| formula | space group | method | result |
|---|---|---|---|
| La9CSb5O4 | P4/n | r²SCAN+rVV10 | mean Bader basin volume V_Bader of La 23.0 Å^3; mean Bader basin volume V_Bader of C 18.5 Å^3; mean Bader basin volume V_Bader of Sb 47.5 Å^3; mean Bader basin volume V_Bader of O 14.7 Å^3 |
| CrAl5 | P6322 | r2SCAN | mean Bader basin volume V_Bader of Cr 15.6 Å^3; mean Bader basin volume V_Bader of Al 14.8 Å^3 |
| Sc5MnIr6 | Immm | r2SCAN | mean Bader basin volume V_Bader of Sc 9.3 Å^3; mean Bader basin volume V_Bader of Mn 10.8 Å^3; mean Bader basin volume V_Bader of Ir 22.8 Å^3 |
| Sc3HfNi8 | R3m | r2SCAN | mean Bader basin volume V_Bader of Sc 10.6 Å^3; mean Bader basin volume V_Bader of Hf 14.2 Å^3; mean Bader basin volume V_Bader of Ni 14.3 Å^3 |
| FePaGe2O8 | I-4m2 | r²SCAN+U | mean Bader basin volume V_Bader of Fe 8.1 Å^3; mean Bader basin volume V_Bader of Pa 14.3 Å^3; mean Bader basin volume V_Bader of Ge 8.0 Å^3; mean Bader basin volume V_Bader of O 13.5 Å^3 |
| FeBe12 | I4/mmm | r2SCAN | mean Bader basin volume V_Bader of Fe 13.5 Å^3; mean Bader basin volume V_Bader of Be 3.5 Å^3 |
| Pb4O2SCl2 | C2/m | r²SCAN+rVV10 | mean Bader basin volume V_Bader of Pb 24.9 Å^3; mean Bader basin volume V_Bader of O 14.0 Å^3; mean Bader basin volume V_Bader of S 27.2 Å^3; mean Bader basin volume V_Bader of Cl 30.4 Å^3 |
| Ba4SrIr | C2/c | r2SCAN | mean Bader basin volume V_Bader of Ba 47.3 Å^3; mean Bader basin volume V_Bader of Sr 82.0 Å^3; mean Bader basin volume V_Bader of Ir 47.6 Å^3 |
| C14H18BrNO4S | P21 | r²SCAN+rVV10 | mean Bader basin volume V_Bader of C 9.2 Å^3; mean Bader basin volume V_Bader of H 6.6 Å^3; mean Bader basin volume V_Bader of O 17.1 Å^3; mean Bader basin volume V_Bader of N 10.9 Å^3; mean Bader basin volume V_Bader of S 5.6 Å^3; mean Bader basin volume V_Bader of Br 36.0 Å^3 |
| La2YP2 | P4/mbm | r²SCAN+rVV10 | mean Bader basin volume V_Bader of La 23.2 Å^3; mean Bader basin volume V_Bader of Y 23.4 Å^3; mean Bader basin volume V_Bader of P 28.8 Å^3 |
| BaCoIrP2 | I-4m2 | r2SCAN | mean Bader basin volume V_Bader of Ba 25.0 Å^3; mean Bader basin volume V_Bader of Co 11.6 Å^3; mean Bader basin volume V_Bader of Ir 19.1 Å^3; mean Bader basin volume V_Bader of P 19.2 Å^3 |
| Hf2Ni6Ga | P-3m1 | r2SCAN | mean Bader basin volume V_Bader of Hf 13.3 Å^3; mean Bader basin volume V_Bader of Ni 13.1 Å^3; mean Bader basin volume V_Bader of Ga 12.7 Å^3 |
| Sc4Cr2In3C3 | C2/c | r2SCAN | mean Bader basin volume V_Bader of Sc 10.7 Å^3; mean Bader basin volume V_Bader of Cr 12.4 Å^3; mean Bader basin volume V_Bader of In 28.4 Å^3; mean Bader basin volume V_Bader of C 14.9 Å^3 |
| Ba3Pt4In2 | C2/m | r2SCAN | mean Bader basin volume V_Bader of Ba 25.9 Å^3; mean Bader basin volume V_Bader of Pt 29.6 Å^3; mean Bader basin volume V_Bader of In 22.1 Å^3 |
| Ag6GaAl5 | C2/m | r2SCAN | mean Bader basin volume V_Bader of Ag 19.5 Å^3; mean Bader basin volume V_Bader of Ga 17.4 Å^3; mean Bader basin volume V_Bader of Al 12.8 Å^3 |
| In2S3 | P61 | r²SCAN+rVV10 | mean Bader basin volume V_Bader of In 18.1 Å^3; mean Bader basin volume V_Bader of S 30.7 Å^3 |